{"formula": "PbHgSSe", "sg": "P6_3mc", "xc": "GGA-PBEsol", "remark": "doubtful", "one-third of the trace of the high-frequency dielectric tensor": 9.729, "directionally averaged long-wavelength refractive index": 3.119}
{"formula": "ordered In0.2Al0.8N", "sg": "R-3m", "xc": "SCAN+rVV10", "electron effective mass [m_0]": 0.54}
{"formula": "GaZr4Hf", "sg": "P4/mmm", "xc": "optB88-vdW", "calculated energy band gap [eV]": 0.0}
{"formula": "Ni2PtFeB2", "sg": "Fmm2", "xc": "GGA-PBEsol", "average DOS within approximately ±0.4 eV of the Fermi level [states/eV per atom]": 0.777, "spin polarisation of the electronic states near the Fermi level [%]": -23.20, "frequency of the highest optical mode at Γ in the computed cell [cm-1]": 578.5, "maximum local spin moment [μB]": 1.790}